DFT results

According to RPBE, Ti2ZrMoSi4 [Pm] (-3% uniaxial strain along [001]) has a density of electronic states g(E) within roughly 0.2 eV on either side of the Fermi level of 0.596 states/eV per atom.
At the PBE level, AuBi3 [P4/mmm] (at 1 GPa) shows a density of electronic states g(E) within roughly 0.2 eV on either side of the Fermi level of 0.463 states/eV per atom and an avg. Fermi velocity v_F of 10.98 10⁵ m/s.